Relaxed structures from a DFT study of Ca on Ga's site next to Ge on Ga's site in GaN (P63mc)

They can include metastable forms, forms that only their symmetry keeps from distorting, and reference structures, such as a clean host or a free molecule. Many lattices were held, and may come from another functional. Learned potentials proposed many of the starting structures, and made any amorphous part.

A supercell with the defect (1 Ca, 76 Ga, 1 Ge and 78 N atoms, charge +1, net moment 1 μB), relaxed in HSE06:
156
Lattice="11.1438 -2.7574 5.1846 -1.592 -8.2721 10.3692 6.3679 -5.5148 -10.3692" pbc="T T T"
N 7.953 -6.421 -8.417
Ga 6.377 -7.351 -7.772
N 9.537 -7.358 -5.828
N 12.684 -7.366 -5.836
N 6.365 -7.348 -5.824
N 4.762 -4.605 -5.789
Ga 6.379 -9.187 -5.191
Ga 4.773 -6.446 -5.166
Ga 7.955 -6.44 -5.174
Ga 11.105 -6.43 -5.184
N 6.388 -9.185 -3.248
N 9.557 -9.191 -3.229
N 12.74 -9.191 -3.234
N 15.927 -9.175 -3.23
N 4.778 -6.443 -3.217
N 7.963 -6.434 -3.226
N 11.144 -6.435 -3.234
N 3.185 -3.685 -3.223
N 6.37 -3.672 -3.246
Ga 4.78 -10.057 -2.607
Ga 7.965 -10.112 -2.591
Ga 11.145 -10.111 -2.589
Ga 14.325 -10.109 -2.585
Ga 6.375 -7.355 -2.583
Ga 9.552 -7.355 -2.589
Ga 12.724 -7.36 -2.583
Ga 4.781 -4.6 -2.595
Ga 7.963 -4.595 -2.602
Ga 15.903 -7.351 -2.538
N 6.577 -12.987 -0.711
N 4.775 -9.908 -0.705
N 11.154 -4.604 -0.65
N 7.962 -10.112 -0.629
N 11.15 -10.107 -0.636
N 14.33 -10.107 -0.64
N 9.56 -7.354 -0.637
N 12.739 -7.353 -0.637
N 3.161 -7.314 -0.628
N 6.394 -7.329 -0.627
N 4.791 -4.606 -0.643
N 7.965 -4.593 -0.65
N 3.219 -1.886 -0.641
Ca 4.698 -12.027 -0.118
Ga 8.007 -11.969 -0.011
Ga 11.171 -11.945 0.002
Ga 14.333 -11.946 -0.008
Ga 6.37 -9.169 -0.024
Ga 9.554 -9.192 -0.003
Ga 12.738 -9.19 0.004
Ga 3.195 -9.145 -0.02
Ga 4.784 -6.436 -0.008
Ga 7.975 -6.425 -0.005
Ga 11.147 -6.438 0.001
Ga 14.32 -6.438 0.02
Ga 3.2 -3.701 -0.002
Ga 6.373 -3.68 -0.009
Ga 9.559 -3.691 -0.033
Ga 1.648 -0.95 -0.009
N 9.541 -14.705 1.947
N 14.314 -11.938 1.938
N 6.367 -3.682 1.949
N 9.545 -3.715 1.922
N 7.965 -11.951 1.955
N 11.147 -11.946 1.959
N 3.243 -9.222 1.983
N 6.31 -9.228 1.984
N 9.536 -9.194 1.955
N 12.73 -9.189 1.956
N 7.953 -6.456 1.952
N 1.594 -6.444 1.96
N 4.777 -6.437 1.951
N 11.141 -6.44 1.955
N 3.184 -3.68 1.952
N 4.769 -11.885 2.151
Ga 6.388 -12.865 2.622
Ga 9.557 -12.87 2.59
Ga 12.738 -12.862 2.585
Ge 4.777 -10.114 2.626
Ga 7.968 -10.128 2.599
Ga 11.14 -10.108 2.59
Ga 14.321 -10.105 2.599
Ga 9.553 -7.358 2.594
Ga 12.734 -7.354 2.597
Ga 3.191 -7.335 2.599
Ga 6.359 -7.345 2.598
Ga 1.595 -4.595 2.589
Ga 4.773 -4.594 2.589
Ga 7.948 -4.615 2.576
Ga 11.15 -4.602 2.581
Ga 3.178 -1.839 2.587
Ga 6.348 -1.842 2.572
N 13.961 -15.832 4.407
N 9.557 -12.866 4.549
N 1.601 -10.116 4.546
N 4.775 -10.089 4.516
N 7.958 -10.111 4.549
N 11.139 -10.106 4.546
N 3.186 -7.353 4.542
N 6.36 -7.362 4.546
N 9.553 -7.355 4.548
N 12.732 -7.346 4.55
N 1.595 -4.594 4.536
N 4.767 -4.602 4.542
N 7.923 -4.635 4.535
N 11.148 -4.589 4.544
N 6.384 -12.872 4.572
N 12.745 -12.863 4.555
Ga 12.608 -14.672 5.21
Ga 4.778 -11.966 5.174
Ga 7.969 -11.947 5.198
Ga 11.141 -11.934 5.184
Ga 3.166 -9.175 5.196
Ga 6.385 -9.186 5.198
Ga 9.553 -9.191 5.189
Ga 12.72 -9.175 5.189
Ga 7.953 -6.466 5.191
Ga 1.597 -6.425 5.177
Ga 4.773 -6.433 5.189
Ga 11.148 -6.438 5.186
Ga 9.519 -3.801 5.208
Ga 3.18 -3.679 5.186
Ga 6.347 -3.689 5.185
N 12.733 -14.706 7.142
N 7.971 -11.944 7.148
N 11.164 -11.947 7.139
N 3.188 -9.192 7.135
N 6.371 -9.194 7.139
N 9.556 -9.191 7.143
N 1.616 -6.426 7.117
N 4.785 -6.432 7.134
N 7.969 -6.432 7.14
N 11.144 -6.431 7.14
Ga 9.561 -12.871 7.772
Ga 12.734 -12.874 7.79
Ga 1.598 -10.121 7.781
Ga 4.776 -10.114 7.776
Ga 7.968 -10.108 7.786
Ga 11.143 -10.108 7.788
Ga 0.061 -7.387 7.764
Ga 9.558 -7.355 7.786
Ga 3.196 -7.35 7.782
Ga 6.371 -7.348 7.774
N 4.781 -10.118 9.722
N 7.969 -10.107 9.747
N 11.145 -10.111 9.743
N 3.243 -7.356 9.729
N 9.561 -7.357 9.743
N 6.385 -7.349 9.719
Ga 6.359 -9.183 10.34
Ga 11.145 -11.957 10.362
Ga 3.191 -9.193 10.358
Ga 9.561 -9.189 10.392
N 11.149 -11.975 12.302
N 6.336 -9.18 12.294
N 9.549 -9.201 12.389
Ga 7.91 -10.142 12.825
